{"compound": "P63mc AlN containing 3.0×10²¹ cm⁻³ of C_Al substitutional defects (6.25% of Al sites)", "system": "neutral-dopant supercell, cell held at the pristine r2SCAN lattice, mirror-only site symmetry, spin-orbit coupling omitted", "method": "LAK on r2SCAN geometries", "remark": "not checked against measurements", "computed mean energy of the majority-spin C p level in the gap (above the valence band edge) [eV]": 2.95, "computed bottom of the majority-spin C p level in the gap (above the valence band edge) [eV]": 2.79, "computed top of the majority-spin C p level in the gap (above the valence band edge) [eV]": 3.06, "filling of the majority-spin C p level in the gap [%]": 100, "share on C of the majority-spin C p level in the gap [%]": 49}